wurtzite-stannite Ag₂HgSnSe₄(100) slab, top layer Ag (out of AgSe), then Se (out of AgSe) and HgSnSe₂; r2SCAN+rVV10; tensile surface stress averaged over directions 0.4 N/m
defect chalcopyrite CdAl₂Te₄, F on the Te site; r2SCAN+rVV10 with HSE06 band edges; emission width at 300 K (electron capture at charge 0) 0.48 eV